Calculated properties

[DFT (r2SCAN)] orthorhombic FeNi3 (space group Pmmn, #59), (100)-oriented surface, film thickness 6.0 Å: work function Φ = 5.05 eV
[r2SCAN+D3(BJ)] 1T-HfS2, nanosheet, 1 layer thick: mean nearest-neighbour distance = 2.537 Å, vertical distance between the top and bottom atoms = 2.866 Å, unit-cell parameter a = 3.627 Å
[DFT (PBE)] cubic Ga3BP4 (space group P-43m, #215): formation energy from the elements = -0.29 eV atom⁻¹
[DFT (PBE)] hexagonal NbCrC2 (space group P-6m2, #187), (11-20)-oriented surface, film thickness 4.4 Å (remark: doubtful): work function Φ = 3.96 eV
[HSE06@PBE] In2GaAl2P5 (space group Cm): calculated bandgap energy = 2.21 eV
[rigid-ion Morse (force field)] monoclinic ZnMgO2 (space group Cm, #8), (010)-oriented surface, film thickness 8.3 Å: surface energy σ = 1.27 J m⁻²
[PBE+D3] CdI2-type SnSe2, nanosheet, 1 layer thick: E_vac − E_CBM = 5.24 eV; vs experiment: SnSe2 (P-3m1): electron affinity = 5.18 eV (n-type)
[SevenNet-l3i5 (machine-learned potential)] hexagonal Pb2Au4Zr3 (space group P-62m, #189): C11 = -120.5 GPa, C12 = 334.2 GPa, C13 = 82.17 GPa, C33 = 90.83 GPa, C44 = 24.45 GPa, maximum phonon frequency at Γ (simulation cell) = 142.9 1/cm
[DFT (r2SCAN)] TaW3Mo (space group Fmm2): average DOS within approximately ±0.2 eV of the Fermi level = 0.397 states/eV per atom
[DFT (PBEsol)] InSb-I, (110)-oriented surface, film thickness 11.5 Å: surface energy σ = 0.45 J m⁻²
[SevenNet-0+D3(BJ) (machine-learned potential)] rhombohedral BiLiO3 (space group R-3c, #167), (11-20)-oriented surface, film thickness 10.8 Å: surface energy σ = 1.22 J m⁻²
[PBE+D3(BJ)] MgZnBr4 (space group C2/m), sheet, 1 layer: mean nearest-neighbour distance = 2.644 Å, vertical distance between the top and bottom atoms = 3.034 Å, unit-cell parameter a = 3.778 Å, unit-cell edge length b = 6.548 Å